Computed values

AgSn2Bi3 in P-3m1
functional: r2SCAN+rVV10
crystallographic density Dx: 8.55 g cm⁻³
energy relative to competing phases: 60 meV/atom
cohesive energy: 2.90 eV atom⁻¹
DOS(EF): 0.18 per eV per atom

Sr2AlRu2VO10 in C2
functional: r2SCAN
crystallographic density Dx: 4.96 g cm⁻³
energy relative to competing phases: 70 meV/atom
cohesive energy: 5.68 eV atom⁻¹

Y4As2Se3 in Cmcm
functional: r2SCAN+rVV10
crystallographic density Dx: 5.35 g cm⁻³
energy relative to competing phases: 52 meV/atom
cohesive energy: 5.49 eV atom⁻¹

U3N5 in #166
functional: r2SCAN
crystallographic density Dx: 12.42 g cm⁻³
energy relative to competing phases: 56 meV/atom
cohesive energy: 6.65 eV atom⁻¹
DOS(EF): 0.57 per eV per atom

Bi2PdHfO6 in R-3m
functional: r2SCAN+rVV10
crystallographic density Dx: 9.17 g cm⁻³
energy relative to competing phases: 255 meV/atom
cohesive energy: 5.04 eV atom⁻¹
DOS(EF): 0.35 per eV per atom

La4Tc3O10(OH)4 in #5
functional: r2SCAN+rVV10
crystallographic density Dx: 6.00 g cm⁻³
energy relative to competing phases: 74 meV/atom
cohesive energy: 5.83 eV atom⁻¹

Cu2Mg2O3 in #16, without spin polarization
functional: r2SCAN
crystallographic density Dx: 4.89 g cm⁻³
cohesive energy: 4.68 eV atom⁻¹

Li7Sc8Cu8BeGa6Al in #160
functional: PBEsol
crystallographic density Dx: 5.03 g cm⁻³
energy relative to competing phases: 33 meV/atom
DOS(EF): 0.30 per eV per atom

CuSiO3 in Pbam
functional: r2SCAN+U
crystallographic density Dx: 4.04 g cm⁻³

ZnNiSb2S5 in #57
functional: r2SCAN+rVV10
crystallographic density Dx: 4.83 g cm⁻³
energy relative to competing phases: 216 meV/atom
cohesive energy: 3.36 eV atom⁻¹

Ta3C in #12, without spin polarization
functional: r2SCAN
crystallographic density Dx: 15.39 g cm⁻³
cohesive energy: 8.30 eV atom⁻¹
DOS(EF): 0.492 per eV per atom

InRhTiO5 in Cc
functional: r2SCAN
crystallographic density Dx: 6.59 g cm⁻³
energy relative to competing phases: 68 meV/atom
cohesive energy: 5.38 eV atom⁻¹

BaDyFe4O7 in #1
functional: r2SCAN+U+rVV10
crystallographic density Dx: 5.92 g cm⁻³
energy relative to competing phases: 60 meV/atom

GeNbSbO5 in #1
functional: r2SCAN+rVV10
crystallographic density Dx: 5.81 g cm⁻³

TiV5Ga2 in #115
functional: r2SCAN
crystallographic density Dx: 6.36 g cm⁻³
energy relative to competing phases: 44 meV/atom
cohesive energy: 4.47 eV atom⁻¹
DOS(EF): 0.91 per eV per atom

Sn2SiO6 in #136
functional: r2SCAN+rVV10
crystallographic density Dx: 6.38 g cm⁻³
energy relative to competing phases: 104 meV/atom
cohesive energy: 5.42 eV atom⁻¹

Ga2MoO5 in #14
functional: r2SCAN
crystallographic density Dx: 6.48 g cm⁻³
energy relative to competing phases: 26 meV/atom
cohesive energy: 5.26 eV atom⁻¹
DOS(EF): 0.05 per eV per atom

Pt4Ga7 in #215
functional: r2SCAN
crystallographic density Dx: 10.24 g cm⁻³
energy relative to competing phases: 114 meV/atom
cohesive energy: 4.40 eV atom⁻¹
DOS(EF): 0.35 per eV per atom

MnGaB in #13
functional: r2SCAN
crystallographic density Dx: 6.40 g cm⁻³
energy relative to competing phases: 44 meV/atom
cohesive energy: 4.35 eV atom⁻¹
DOS(EF): 0.27 per eV per atom

Ho2CuO4 in #139
functional: r2SCAN
crystallographic density Dx: 9.03 g cm⁻³

Zr2CuSi in #11
functional: r2SCAN
crystallographic density Dx: 6.38 g cm⁻³
energy relative to competing phases: 83 meV/atom
cohesive energy: 5.56 eV atom⁻¹
DOS(EF): 0.73 per eV per atom

BaLa2MoO6 in P21
functional: r2SCAN
crystallographic density Dx: 6.52 g cm⁻³
energy relative to competing phases: 113 meV/atom
cohesive energy: 6.31 eV atom⁻¹

Y12Fe2Ni2CuPb in #71
functional: r2SCAN
crystallographic density Dx: 5.67 g cm⁻³
energy relative to competing phases: 20 meV/atom
cohesive energy: 4.37 eV atom⁻¹
DOS(EF): 0.63 per eV per atom

Mn2NiGa in #129
functional: r2SCAN
crystallographic density Dx: 7.52 g cm⁻³
energy relative to competing phases: 52 meV/atom
cohesive energy: 3.73 eV atom⁻¹
DOS(EF): 0.37 per eV per atom

Pd5Te7 in C2/m
functional: r2SCAN
crystallographic density Dx: 8.09 g cm⁻³
energy relative to competing phases: 103 meV/atom
cohesive energy: 3.28 eV atom⁻¹
DOS(EF): 0.51 per eV per atom

Y3CuO5 in P21/m
functional: r2SCAN
crystallographic density Dx: 4.99 g cm⁻³
energy relative to competing phases: 89 meV/atom
cohesive energy: 6.61 eV atom⁻¹

Cu8NiTa10F60 in #87
functional: r2SCAN+U
crystallographic density Dx: 3.03 g cm⁻³

Sc2S5 in #2
functional: r2SCAN+rVV10
crystallographic density Dx: 2.69 g cm⁻³
energy relative to competing phases: 43 meV/atom
cohesive energy: 4.94 eV atom⁻¹
DOS(EF): 0.04 per eV per atom

CuAg2P in #1
functional: r2SCAN+rVV10
crystallographic density Dx: 8.12 g cm⁻³
energy relative to competing phases: 58 meV/atom
cohesive energy: 3.52 eV atom⁻¹
DOS(EF): 0.24 per eV per atom

TiTaN3 in #161
functional: r2SCAN
crystallographic density Dx: 8.17 g cm⁻³
energy relative to competing phases: 132 meV/atom
cohesive energy: 6.74 eV atom⁻¹

InZr3N5 in #186
functional: r2SCAN
crystallographic density Dx: 6.15 g cm⁻³
energy relative to competing phases: 77 meV/atom
cohesive energy: 6.17 eV atom⁻¹

Bi3SbTe6 in #11
functional: r2SCAN+rVV10
crystallographic density Dx: 7.26 g cm⁻³
energy relative to competing phases: 44 meV/atom
cohesive energy: 2.74 eV atom⁻¹